monoclinic BaSr3Ag4 [#6], (101) surface plane; r2SCAN; r2SCAN energy change on adsorption of NH3 without dissociation -0.70 eV
La5NSe4 [I4/m], (001) surface; r2SCAN; r2SCAN energy change on adsorption of NH3 without dissociation -0.74 eV
orthorhombic EuMn2AsN [#63], (112) surface plane; r2SCAN; r2SCAN energy change on adsorption of NH3 without dissociation -0.58 eV
tetragonal La11Se8S8 [#81], (001) surface plane; r2SCAN; r2SCAN energy change on adsorption of NH3 without dissociation -0.90 eV
Ce3Ni3Sb4 [I-43d], (110) surface; r2SCAN; r2SCAN energy change on adsorption of NH3 without dissociation -1.05 eV
Sc2CO [P-6m2], (10-10) surface; r2SCAN; r2SCAN energy change on adsorption of NH3 without dissociation -1.10 eV
monoclinic Ca2VN3 [#15], (010) surface plane; r2SCAN; r2SCAN energy change on adsorption of NH3 without dissociation -0.80 eV
monoclinic Ga8Al7Ge2SiAs14 [#8], (001) surface plane; r2SCAN; r2SCAN energy change on adsorption of NH3 without dissociation -1.58 eV
Sm2HfN3 [P-3m1], (10-12) surface; r2SCAN; r2SCAN energy change on adsorption of NH3 without dissociation -0.76 eV
orthorhombic LaCoSn2 [#63], (131) surface plane; r2SCAN; r2SCAN energy change on adsorption of NH3 without dissociation -0.92 eV
orthorhombic CaEu2As4 [#43], (311) surface plane; r2SCAN; r2SCAN energy change on adsorption of NH3 without dissociation -0.97 eV
tetragonal ThAu2InAl [#129], (112) surface plane; r2SCAN; r2SCAN energy change on adsorption of NH3 without dissociation -1.20 eV
orthorhombic ZrNb2C3 [#71], (010) surface plane; r2SCAN; r2SCAN energy change on adsorption of NH3 without dissociation -0.85 eV
trigonal BaSr2As2 [#164], (01-11) surface plane; r2SCAN; r2SCAN energy change on adsorption of NH3 without dissociation -0.70 eV
Mn4N3 [Cmmm], (201) surface; r2SCAN; r2SCAN energy change on adsorption of NH3 without dissociation -0.48 eV
Mn3Fe [Pmmm], (110) surface; r2SCAN; r2SCAN energy change on adsorption of NH3 without dissociation -0.78 eV
perovskite YTiO3 [Pnma], (100) surface; r2SCAN; r2SCAN energy change on adsorption of NH3 without dissociation -0.91 eV
cubic Hf4C3N [#221], (100) surface plane; r2SCAN; r2SCAN energy change on adsorption of NH3 without dissociation -0.93 eV
monoclinic Y4SiTe3 [#13], (121) surface plane; r2SCAN; r2SCAN energy change on adsorption of NH3 without dissociation -1.07 eV
Ca2CrN3 [C2/c], (010) surface; r2SCAN; r2SCAN energy change on adsorption of NH3 without dissociation -0.82 eV
TiSn3 [P42/mnm], (111) surface; r2SCAN; r2SCAN energy change on adsorption of NH3 without dissociation -1.28 eV
tetragonal Y2CO [#141], (100) surface plane; r2SCAN; r2SCAN energy change on adsorption of NH3 without dissociation -0.75 eV
tetragonal ScZr3C4 [#139], (001) surface plane; r2SCAN; r2SCAN energy change on adsorption of NH3 without dissociation -0.77 eV
tetragonal LaCuGeN [#129], (111) surface plane; r2SCAN; r2SCAN energy change on adsorption of NH3 without dissociation -0.82 eV
Tb8CrTe13Cl [Cmc21], (001) surface; r2SCAN; r2SCAN energy change on adsorption of NH3 without dissociation -1.10 eV
Nb5C4 [I4/m], (001) surface; r2SCAN; r2SCAN energy change on adsorption of NH3 without dissociation -0.98 eV
orthorhombic Ba3ZnO [#63], (010) surface plane; r2SCAN; r2SCAN energy change on adsorption of NH3 without dissociation -0.52 eV
Y10Ga2TeS7 [Pm], (301) surface; r2SCAN; r2SCAN energy change on adsorption of NH3 without dissociation -1.01 eV
hexagonal V2Mn3As3 [#193], (0001) surface plane; r2SCAN; r2SCAN energy change on adsorption of NH3 without dissociation -1.09 eV
LuBi [P63/mmc], (10-10) surface; r2SCAN; r2SCAN energy change on adsorption of NH3 without dissociation -1.28 eV
hexagonal BaSrAs2 [#189], (10-10) surface plane; r2SCAN; r2SCAN energy change on adsorption of NH3 without dissociation -0.84 eV
hexagonal VAs [#194], (10-10) surface plane; r2SCAN; r2SCAN energy change on adsorption of NH3 without dissociation -1.19 eV